Q: What does DFT-r2SCAN give for tetragonal Ti4NbRh5 (No. 123)?
A: The elastic stiffness constant C11 is 328 GPa, the elastic stiffness constant C12 is 122 GPa, the elastic stiffness constant C13 is 166 GPa, the elastic stiffness constant C33 is 308 GPa, the elastic stiffness constant C44 is 66.7 GPa and the elastic stiffness constant C66 is 50.1 GPa.

Q: What does DFT-r2SCAN give for tetragonal Mg2Ni5B2As (No. 127)?
A: The DOS at the Fermi level is 0.46 per eV per atom.

Q: What does DFT-r2SCAN give for orthorhombic Sc6MnZn5 (No. 71)?
A: The formation energy is -0.3 eV per atom.

Task: estimate the r²SCAN+rVV10 result for NiTiTe2 (Pmna).
Answer: resistivity–mean free path product along the worst axis 180 ×10⁻¹⁶ Ω m²

Task: estimate the DFT-r2SCAN result for cubic TlCu6O8I (No. 225).
Answer: ε_2^inter(3 eV) 6.0 and ε_2^inter(5 eV) 5.0

Q: What does DFT-HSE06 give for rhombohedral Na2Zn3ScF12 (No. 166)?
A: The calculated band gap is 0.0 eV.

Task: estimate the DFT-r2SCAN result for half-Heusler MgPtSb (F-43m).
Answer: bulk modulus 105 GPa

Q: What does r²SCAN+rVV10 give for orthorhombic SrYCuTe2S (No. 63)?
A: The occupied Te 5p band center relative to the valence band maximum is -2.43 eV, the number of 3p electrons per sulfur atom in filled states is 5.0 and the occupied S 3p band center relative to the valence band maximum is -3.69 eV.